At the PBEsol level, W2Co3Cu2Ni (C2) shows a ΔHf of 0.07 eV atom⁻¹.
According to HSE06, the (1 0 0) surface of Cd2Hg2ZnSe5 (I-4m2) (4.2 Å slab) has a theoretical smallest direct gap of 2.186 eV.
According to PBEsol, the (1 0 0) surface of Ba2UCuO6 (I4/m) (5.7 Å slab) has a mean nearest-neighbour (NN) spacing of 2.032 angstrom, a film thickness measured between the outermost atomic centers of 4.926 angstrom and a minimum nearest-neighbour distance of 1.800 angstrom.
According to LDA, CaMg5Cu2 (Immm) (remark: doubtful: it includes the strain energy of another functional's geometry) has a ΔHf of -0.05 eV atom⁻¹.
According to N12, the (010) surface of Li3OsO4 (C2/m) (5.8 Å film) (remark: not the ground state) has a magnetization M of 0.25 μB/atom.
At the MACE-MPA-0 (machine-learned potential) level, a neutral Ba vacancy (18-fold site) in Ba3Ga5 (P63/mmc) (32-atom cell, Ga-rich) shows a formation enthalpy of 0.05 eV.
At the rev-vdW-DF2 level, a gold dopant on a nickel site in NiSi2 (I4/mmm) (-0.75% equibiaxial strain parallel to (001), Au doping level 25%) shows a mean density of states in a window of roughly ±0.4 eV centred on EF of 0.338 states/eV per atom.
At the r2SCAN level, the (1 0 0) surface of BiAlO3 (Pnma) (5.4 Å slab) shows a γ_surf of 0.66 J/m^2.
According to rev-vdW-DF2, the (0 1 0) surface of GaAl2N3 (Cc) (14.1 Å slab) has an E_vac − E_CBM of 3.42 eV.
At the PET-OMAD-S (machine-learned potential) level, a neutral platinum-site vacancy in Ba2PtPdGa6 (R-3m) (40 atoms per supercell, pure elements as reference) shows a formation enthalpy of 2.53 eV.
According to PBEsol, Na2MoCl6 (P-31m) has a ΔHf of -1.30 eV atom⁻¹. Experimentally, Na2MoCl6 (phase not stated) has a formation enthalpy of -1376 kJ/mol (single crystal, 298 K).
At the HSE06 level, the (1 0 0) surface of LaPt2Zn2 (I4/mmm) (8.0 Å slab) (remark: doubtful) shows a mean density of states in a window of roughly ±0.2 eV centred on EF of 0.381 states/eV per atom.
According to PBEsol+DMFT, a niobium dopant on a platinum site (site 5 of 5) in Pt5Se9Te (P1) (1 out of 10) has a largest long-lived d-shell local moment in the paramagnetic state of 0.136 Bohr magnetons and a largest unscreened (instantaneous) d-shell local moment of 1.709 Bohr magnetons.
According to PET-MAD-S 1.6 (machine-learned potential), La8SbPTe6 (C2/m) has an atomic volume of 33.2 A^3/atom.
At the HSE06 level, Fe5Co3PdNi (P4mm) shows a theoretical VBM–CBM gap of 0.00 eV.
According to HSE06, the (1 1 0) surface of Co5InAl4 (P4/mmm) (6.0 Å slab) has a mean density of states in a window of roughly ±0.2 eV centred on EF of 0.352 states/eV per atom.
At the SevenNet-0 (machine-learned potential) level, a neutral platinum-site vacancy (site 2 of 4) in Pt2Se3Te (P3m1) (36 atoms per supercell, pure elements as reference) (remark: doubtful: it includes the strain energy of another functional's geometry) shows a formation enthalpy of 1.34 eV.
According to PBEsol+DMFT, V substituting for Si in CdI2-type SiS2 (P-3m1) (1 in 9) has a largest long-lived d-shell local moment in the paramagnetic state of 1.088 Bohr magnetons and a largest unscreened (instantaneous) d-shell local moment of 1.818 Bohr magnetons.
According to r2SCAN, a lanthanum dopant on a hafnium site in Hf2Cr3Si (P63/mmc) (1 out of 12) has a substitution energy of 2.72 eV.
According to r2SCAN, the neutral platinum self-interstitial in Zr3Pt4Si4 (Immm) (33-atom supercell) has a mean density of states in a window of roughly ±0.4 eV centred on EF of 0.366 states/eV per atom.
According to HSE12, the (1 1 0) surface of Co4Ga3Ge (P4/mmm) (10.0 Å slab) (remark: doubtful) has an electron work function of 4.16 eV.
According to BLYP, the (1 0 0) surface of KMnCl3 (P4/mbm) (6.9 Å slab) (remark: not the ground state; doubtful: it includes the strain energy of another functional's geometry) has a γ_surf of 0.06 J/m^2.
According to HSE06, neutral interstitial hydrogen in Y2RhPt5 (Pbam) (32-atom supercell) has a mean density of states in a window of roughly ±0.4 eV centred on EF of 0.595 states/eV per atom.
At the LDA level, Nb6Mn5Ru (Immm) (remark: doubtful: it includes the strain energy of another functional's geometry) shows a ΔHf of -0.12 eV atom⁻¹.
At the r2SCAN+D3(BJ)-ATM level, a potassium dopant on a barium site in Ba2AuAg3Sn4 (C222) (1 out of 6) shows a mean density of states in a window of roughly ±0.4 eV centred on EF of 0.452 states/eV per atom.
At the HSE06 level, the (010) surface of Ca2CdSb2 (Cmc21) (8.6 Å film) shows a mean nearest-neighbour (NN) spacing of 2.967 angstrom, a film thickness measured between the outermost atomic centers of 6.426 angstrom and a minimum nearest-neighbour distance of 2.808 angstrom.
At the GW (G0W0 from r2SCAN) level, InAl2N3 (Cc) shows a theoretical smallest direct gap of 3.461 eV.
According to r2SCAN, the (0 0 1) surface of Zr2Ti2N3 (C2/m) (15.3 Å slab) has a γ_surf of 2.12 J/m^2.
At the r2SCAN+SOC level, Ti2Ru3Sb2 (R3m) (remark: doubtful: it includes the strain energy of another functional's geometry) shows a ΔHf of -0.65 eV atom⁻¹.
According to PET-MAD-S 1.6 (machine-learned potential), a neutral hafnium-site vacancy (5-fold site) in Hf5Pt3 (P63/mcm) (supercell of 32 atoms, under hafnium-rich conditions) has a formation enthalpy of 3.14 eV.
According to HSE06, a platinum dopant on a nickel site (site 1 of 2) in La4Ni3O8 (I4/mmm) (1 out of 6) has a cell spin magnetic moment of 4 Bohr magnetons and a maximum atom-resolved spin moment of 0.981 Bohr magnetons.
At the optPBE-vdW level, the (0001) surface of Ca2IrZn6 (P-3m1) (11.9 Å slab) (remark: doubtful) shows a mean density of states in a window of roughly ±0.2 eV centred on EF of 0.475 states/eV per atom.